Computed values

1. ordered NaBr0.25Cl0.75 [No. 38], on the lattice of Ag4BrCl3: HSE06 computed energy band gap 5.8 eV